DFT results

[r²SCAN] rhombohedral In3 Te4 Y1 [#166], neutral yttrium vacancy, 32-atom supercell: density of states within about 0.4 eV of the Fermi level = 0.281 states/eV per atom
[PBEsol0] monoclinic Ba2 Br2 Hg1 O2 [#12]: computed widest gap near the Fermi level = 5.682 eV, computed gap between filled and empty levels = 5.682 eV